Calculations on Si at the Ga position paired with a missing As atom (Si_Ga–v_As) in cubic GaAs (charge 0, atom: Si with 3 As at 2.45 to 2.46 Å, part of the defect) with DFT (r2SCAN) (remark: the vacancy's electrons may be shared out unevenly) yield a Bader charge of Si (ground state) of 0.63 e. Calculations on a Ga atom (bonded to 4 O; 2.95 Å from the defect) at an O vacancy holding one H (charge +1; as H on metal; the missing O was bonded to 2 Ga and 1 Zn; nearest metals Ga at 1.9 Å, Ga at 2.0 Å, Ga at 3.2 Å, Ga at 3.3 Å and Zn at 3.5 Å) in amorphous Ga-Zn mixed oxide with a molar Ga-to-Zn ratio of 5:1 with HSE06 on r2SCAN geometries (remark: such values missed their lab check; a learned potential made the glass) yield a quadrupole coupling C_Q of ⁷¹Ga of -10.8 MHz. With HISS, we obtain for self-localized holes in the peroxide configuration (q = +2) in an amorphous In-Zn-O network with 1 In to every 1 Zn (mean over sites at the top of the valence band) (remark: a learned potential made the glass; not checked against measurements, and a related check on crystals missed) a transition level below conduction band (+2/0) of 1.61 eV and a transition level above valence band (+2/0) of 1.24 eV. Calculations on an O vacancy with 2 N in place of 2 O beside it near the interface of amorphous HfO2 on amorphous InGa3Zn2O8 (0.7 Å into the amorphous InGa3Zn2O8 from interface 1) with hybrid DFT (HSE06) (remark: one site in one model; this method missed its lab check) yield an isotropic Ga-69 hyperfine coupling of the atom with the most spin (charge state -1) of 665.0 MHz. With HSE06 on r2SCAN geometries, we obtain for an In atom (neighbours O at 2.07, 2.13, 2.14, 2.24 and 2.27 Å; nearest metal Ga at 3.02 Å; 7.21 Å from the defect) at an O vacancy holding one H (charge 0; as H on metal; the missing O was bonded to 1 In and 2 Ga; nearest metals Ga at 1.7 Å, In at 2.3 Å, Ga at 2.5 Å, Ga at 3.5 Å and Zn at 3.6 Å) in a-InGaZnO4 (low density, 5.53 g/cc) (remark: not checked against measurements; a learned potential made the glass; it may ionize in a larger cell; this method's Ga and In couplings were 30 to 70% too small in two measured radicals; the isotropic part lacks core polarization; this form is never the stable one in HSE06) an isotropic ¹¹⁵In hyperfine coupling of 118 MHz, a principal ¹¹⁵In hyperfine value (smallest in size) of 117 MHz, a principal ¹¹⁵In hyperfine value (middle in size) of 117 MHz and a principal ¹¹⁵In hyperfine value (largest in size) of 121 MHz. Calculations on thermal ALD of ruthenium on the (0001) surface of ruthenium by sequential exposure to (η4-buta-1,3-diene)(η6-ethylbenzene)ruthenium(0) and CH3CH(CH3)OH (doses: 10 Pa for 2 s then 100 Pa for 10 s, with 5 s purges, PhEt: ethylbenzene) with a mean-field microkinetic model on optB88-vdW//rev-vdW-DF2 (worse than guessing on published processes) (remark: this model missed its lab check; the precursor already loosens a ligand as it lands; the model has no sink for the precursor's carbon, so any that stays limits growth; no growth of Ru, with solid C favoured; that may be false, as this functional puts deposition too far uphill; may be a numerical spike) yield a net Ru growth per cycle (300 °C) of 0.00 atoms/nm². With transition-state theory with Eckart tunneling on PW6B95-D3(BJ)//ωB97X-D3(BJ), we obtain for the gas-phase addition of HI to WOF4 to form W(OH)F4I (remark: not checked against measurements; may be far slower at low pressure) a log10 of the rate constant in cm³ molecule⁻¹ s⁻¹ (100 °C, high-pressure limit) of -26.0, a log10 of the rate constant in cm³ molecule⁻¹ s⁻¹ (200 °C, high-pressure limit) of -23.3, a log10 of the rate constant in cm³ molecule⁻¹ s⁻¹ (300 °C, high-pressure limit) of -21.5 and a log10 of the rate constant in cm³ molecule⁻¹ s⁻¹ (400 °C, high-pressure limit) of -20.2. With scalar-relativistic MP2, we obtain for the N + Mg system (two neutral atoms in free space) (lowest electronic state found, relative to the separate atoms) (remark: not checked against measurements) an interaction energy (0.07 Å apart) of 10907.6 eV, an interaction energy (0.1 Å apart) of 6479.4 eV, an interaction energy (0.125 Å apart) of 4547.4 eV, an interaction energy (0.15 Å apart) of 3353.9 eV, an interaction energy (0.2 Å apart) of 2033.8 eV and an interaction energy (0.25 Å apart) of 1341.6 eV. Calculations on the Be + Y system (two neutral atoms in free space) (lowest electronic state found, the interaction energy over the bare nuclei's repulsion) with scalar-relativistic r2SCAN (remark: not checked against measurements) yield a screening function (0.1 Å apart) of 0.478, a screening function (0.125 Å apart) of 0.412, a screening function (0.15 Å apart) of 0.358, a screening function (0.2 Å apart) of 0.276, a screening function (0.25 Å apart) of 0.223 and a screening function (0.3 Å apart) of 0.185. With hybrid DFT (HSE06), we obtain for a Si dangling bond (backed by three N) near the interface of SiO2 on Si3N4 (model 2) (2.3 Å into the amorphous Si3N4 from interface 1) (remark: one site in one model; this method missed its lab check) a transition level above valence band of amorphous Si3N4 (+1/0) of 1.39 eV, a transition level below conduction band of amorphous Si3N4 (+1/0) of 3.06 eV, a transition level above valence band of amorphous SiO2 (+1/0) of 4.14 eV, a transition level below conduction band of amorphous SiO2 (+1/0) of 3.33 eV, a transition level above valence band of amorphous Si3N4 (0/-1) of 2.69 eV and a transition level below conduction band of amorphous Si3N4 (0/-1) of 1.76 eV. Calculations on a Cl atom (bonded to Ta, and to Ti of the surface; one of 4 alike) of intact adsorbed TaCl5 on bare TiSi2 (001) substrate (C54 phase) (coverage 0.64 per nm²) with r2SCAN on r2SCAN+rVV10 geometries (remark: the thin slab distorts; the surface is metastable, as it has a lower form; at best metastable, as a reacted form is lower) yield a Bader charge of Cl (ground state) of -0.65 e, a Bader charge of Cl (with the core hole, counting its charge) of -0.05 e, an adsorbate's gain of Bader electrons with the core hole (which overstates the charge transfer) of 0.57 and a range of the initial-state Cl 2p3/2 shifts over the like atoms (highest less lowest) of 0.34 eV. Calculations on 3R-stacked bilayer MoS2 (AbA BcB) (sites lettered from the bottom, anions in capitals, in an applied vertical field D/ε0, positive upward, atoms held fixed, steps are vacuum above minus below, without the applied field's own drop) with DFT (LDA) (remark: not checked against measurements) yield an electrostatic potential step at -2 V/nm of -2157.4 mV, an electrostatic potential step at -1 V/nm of -1120.9 mV, an electrostatic potential step at -0.4 V/nm of -499.1 mV, an electrostatic potential step at 0 V/nm of -84.5 mV, an electrostatic potential step at 0.4 V/nm of 330.1 mV and an electrostatic potential step at 1 V/nm of 951.7 mV. With transition-state theory on rev-vdW-DF2//r2SCAN+rVV10, we obtain for tricarbonyl(trimethylenemethane)ruthenium adsorbed on a full inhibitor layer of ethanol (bound by EtOH → C2H5O* + ½ H2; 4.2 per nm²) on bare Pt(111) surface (1.67 nm² cell, gas at 10 Pa) (remark: not checked against measurements; the reference layer relaxed to a lower form; with estimated vibrations) a log10 of the equilibrium fractional coverage by the intact molecule, ignoring reactions (250 °C) of -10.8. With ωB97M-V//ωB97X-D3(BJ), we obtain for the electron-induced fragmentation of a free Cu(OAc)2 molecule into Cu(OAc) + OAc⁺ + 2e⁻ with the ion in a rearranged structure (remark: not checked against measurements) a thermochemical threshold energy at 0 K of 11.22 eV. Calculations on Ni on Al's site in alpha-Al2O3 [R-3c] (in its lowest form at each charge) with DFT (r2SCAN) (remark: not checked against measurements) yield a relaxation volume (charge 0) of 1.5 Å³. Calculations on B at an interstitial site (B_i) in β-Si3N4 (charge +1, no free-carrier scattering, 1e20 defects/cm³, averaged over directions) with PBEsol (partly with r2SCAN force constants) + T-matrix and Boltzmann transport (remark: the same calculation in r2SCAN missed its lab check on dopants that give free carriers; the defect's scattering is probably a little low; this method makes the pure crystal's conductivity far too high) yield an added thermal resistivity at 300 K of 5.6 m K/kW. Calculations on gaseous PF3 (name: phosphorus trifluoride) with CCSD(T)//ωB97X-D3(BJ) yield a vertical ionization energy of 12.26 eV. Calculations on a free-standing (101) slab of tetragonal (P42/nmc) HfO2 with 8 cation layers (indexed on a 3.6 × 3.6 × 5.2 Å cell, bare) with r2SCAN+rVV10 (remark: not checked against measurements) yield a mean cation Bader charge in cation layer 1 (counted from the surface, mean of both faces) of 2.67 e, a mean cation Bader charge in cation layer 2 (counted from the surface, mean of both faces) of 2.68 e, a mean cation Bader charge in cation layer 3 (counted from the surface, mean of both faces) of 2.68 e and a mean cation Bader charge in cation layer 4 (counted from the surface, mean of both faces) of 2.68 e. With r2SCAN+rVV10, we obtain for the reaction HfCl3* → HfCl2* + Cl* (further dissociation; following HfCl4 → HfCl3* + Cl*; the grafted Hf is bonded to two Ge of the surface) on bare Ge(100), with buckled dimers (p(2×2)) (1.28 nm² cell) (remark: other bonds change too) a zero-point correction to the reaction energy of 0.01 eV. With r2SCAN+rVV10, we obtain for a free-standing (112) slab of tetragonal (P42/nmc) ZrO2 with 8 cation layers (indexed on a 3.6 × 3.6 × 5.2 Å cell, 2×1 cell, bare) (remark: this method missed its lab check; it may have no barrier to the lower form; only metastable) a change from the bulk in the spacing between cation layers 1 and 2 (counted from the surface, mean of both faces) of -16.2 %, a change from the bulk in the spacing between cation layers 2 and 3 (counted from the surface, mean of both faces) of 9.8 %, a change from the bulk in the spacing between cation layers 3 and 4 (counted from the surface, mean of both faces) of -2.0 % and a change from the bulk in the spacing between cation layers 4 and 5 (counted from the surface, mean of both faces) of 1.1 %. With rev-vdW-DF2//r2SCAN+rVV10, we obtain for the reaction Ni(THF)2* + 2 Cl* → Ni vacancy + NiCl2(THF)2(g) at a top Ni atom (originally bonded to 5 Cl) on NiCl2 (10-14) (1.44 nm² cell) (remark: not checked against measurements) a desorption energy of the etch product of 2.21 eV. With r2SCAN+rVV10, we obtain for Ru substituting for Mo in free-standing monolayer 2H-MoSe2 (remark: not checked against measurements) a formation energy when neutral (from hcp Ru and bcc Mo) of 2.33 eV. Calculations on the reaction MoO(NH)Cl3* + H* → MoO(NH)Cl2* + HCl* on Mo/N-terminated β-Mo2N(001) with r2SCAN+rVV10//rev-vdW-DF2 (remark: this method puts whole depositions too far uphill) yield a reaction energy (each species adsorbed separately) of 1.15 eV. Calculations on the reaction Mo(CH3)I3* + H* → MoI3* + CH4* on Mo(110) with harmonic transition-state theory on RPBE//rev-vdW-DF2 (remark: the path may rise further; only an estimate, as no saddle converged) yield a log10 of the forward rate constant in s⁻¹ (200 °C, per site at unit coverages) of 5.1, a log10 of the forward rate constant in s⁻¹ (300 °C, per site at unit coverages) of 6.6 and a log10 of the forward rate constant in s⁻¹ (400 °C, per site at unit coverages) of 7.6. Calculations on [TaCl6]− in water (octahedral, singlet) with B3LYP-D4/C-PCM with no outer waters yield a highest harmonic wavenumber of 363 cm-1. With r2SCAN+rVV10, we obtain for a polar o-phase (Pca21) Hf0.5Zr0.5O2 (011) film with 8 layers of metal ions and vacuum on both sides (polar axis c, Hf and Zr in alternate planes, with 3 × (O replaced by 2 F) on each face per 37 Å² cell) (remark: not checked against measurements; rough) an energy of a triplet state above the singlet of 4.7 eV. With HSE06 ΔSCF on r2SCAN geometries, we obtain for interstitial C paired with interstitial C (C_i–C_i) in 4H-SiC (4H polytype, charge +2, on the C site with 4 Si at 1.88 to 1.90 Å and the C site with 4 Si at 1.89 Å, atom: C with 2 C at 1.29 to 1.41 Å and 2 Si at 1.89 to 1.98 Å, part of the defect) (remark: such values missed their lab check) a core-level C 1s binding-energy shift (relative to the mean over C's sites in the perfect crystal) of 2.72 eV. Calculations on the surface reaction SiN(ads) → N(ads) + Si(ads) on Al/Co-terminated CoAl(110) with harmonic transition-state theory on r2SCAN+rVV10//rev-vdW-DF2 (remark: the same calculation in rev-vdW-DF2 missed its lab check on barriers; the slab's lower magnetic state isn't used) yield a log10 of the forward rate constant in s⁻¹ (200 °C) of 5.4, a log10 of the forward rate constant in s⁻¹ (300 °C) of 6.7, a log10 of the forward rate constant in s⁻¹ (400 °C) of 7.6 and a log10 of the backward rate constant in s⁻¹ (300 °C, per site at unit coverages) of 4.3. Calculations on gaseous Ge(NHMe)4 (name: tetrakis(methylamino)germane) with ωB97X-D3(BJ) yield a zero-point energy of 5.960 eV. Calculations on the H3PO4-aided reaction of Si(NH2)3-NHSi(OH)3 (SiN cluster model) with liquid water to break the Si-N bond (3 further explicit waters, etchant at 1 mol/L, associative path) with B3LYP-D4/C-PCM (remark: this method missed its lab check; probably overstates the barrier, as another protonated group would leave first; another path, with a much lower barrier, may be taken instead; ωB97M-V's Si-N barriers are far below those from measured etch rates) yield a Gibbs energy rise at 25 °C (between the two points that set ωB97M-V's barrier) of 69.6 kJ/mol. Calculations on the Y + In system (two neutral atoms in free space) (lowest electronic state found, relative to the separate atoms) with scalar-relativistic PBE0 (remark: not checked against measurements) yield an interaction energy (0.3 Å apart) of 11217.3 eV, an interaction energy (0.35 Å apart) of 7698.7 eV, an interaction energy (0.4 Å apart) of 5348.9 eV, an interaction energy (0.45 Å apart) of 3786.6 eV, an interaction energy (0.5 Å apart) of 2773.2 eV and an interaction energy (0.6 Å apart) of 1597.4 eV. Calculations on the aqueous-phase ligand substitution step [SiO2(OH)2]²⁻ + C6H8O7 ⇄ [Si(C6H5O7)(OH)3]²⁻ + H2O (ligand, in any protonation state: citrate) with ωB97M-V/SMD//B3LYP-D4 with 12 explicit outer waters plus a DLPNO-CCSD(T) correction found without them (remark: not checked against measurements, and ωB97M-V/SMD's mean absolute error on binding constants is 1.8 log units) yield a log10 of the equilibrium constant at 25 °C of 13.7.